Simulation summary

Compound & System & Theory & Remark & Result \\
\hline
reaction HMe-amd* → Me-amd* + H* on Al/Ir-terminated IrAl(110) & HMe-amd: N,N'-dimethylacetamidine, Me-amd: N,N'-dimethylacetamidinate & RPBE//rev-vdW-DF2 & not checked against measurements & reaction energy relative to isolated adsorbed species, without coadsorbate interactions -0.70 eV \\
reaction Al(N(CH3)2)(MeCp)* → Al(MeCp)* + N(CH3)2* on Al/Sc-terminated Al3Sc(111) & - & r²SCAN+rVV10//rev-vdW-DF2 & this method puts whole depositions too far uphill & reaction energy relative to isolated adsorbed species, without coadsorbate interactions 0.17 eV \\
surface reaction MoF* + H* → Mo* + HF* on the Si-terminated Mo5Si3(110) surface & - & rev-vdW-DF2 & this method puts whole depositions too far uphill & reaction energy relative to isolated adsorbed species, without coadsorbate interactions 2.32 eV \\
pristine Cu(111) & reaction SiH4 → SiH3* + H*, 0.88 nm² supercell & RPBE//r²SCAN+rVV10 & not checked against measurements & final-state energy with products adsorbed, relative to reactants at infinite separation -0.06 eV \\
pristine Ir(111) & reaction BuSH → SBu* + H* (by S-H scission; BuSH = butanethiol), 1.02 nm² supercell & rev-vdW-DF2//r²SCAN+rVV10 & not checked against measurements & final-state energy with products adsorbed, relative to reactants at infinite separation -2.38 eV \\
the reaction cyclo[CCHCHCH(O)CHCH]* + O* → cyclo[CCCHCH(O)CHCH]* + OH* on Mo(110) & - & RPBE//rev-vdW-DF2 & not checked against measurements & reaction energy relative to isolated adsorbed species, without coadsorbate interactions 0.53 eV \\
reaction Ti(CH3)Cp2* → Ti(CH3)(Cp)* + (Cp)* on Al-terminated Al3Ti(110) & - & RPBE//rev-vdW-DF2 & this method puts whole depositions too far uphill & reaction energy relative to isolated adsorbed species, without coadsorbate interactions -0.15 eV \\
loss of one Cl atom from adsorbed AlCl4 to the surface, forming AlCl3* and Cl*, on Al-terminated RuAl(100) & - & rev-vdW-DF2 & this method puts whole depositions too far uphill & reaction energy relative to isolated adsorbed species, without coadsorbate interactions 0.04 eV \\